crystal, symmetry, system, functional, DOS within ~0.4 eV of EF [states/eV per atom], "E − E(P1 order, 71% unlike pairs) [meV per atom]"
SnAg2GeSi2P6, P1, "P1 configuration, 43% heteroatomic pairs", DFT (PBEsol), 0.146, -1.705